Task: estimate the r²SCAN result for PrPt3B (space group P4mm).
Answer: absorption cross section per unit volume of a small sphere in water from 400 to 700 nm 12 μm²/μm³ and absorption cross section per unit volume of a small sphere in water from 700 to 1350 nm 2.9 μm²/μm³

Q: What does r²SCAN give for CaY2Au4Al (space group R-3m)?
A: The absorption cross section per unit volume of a small sphere in water from 400 to 700 nm is 23 μm²/μm³ and the absorption cross section per unit volume of a small sphere in water from 700 to 1350 nm is 4.7 μm²/μm³.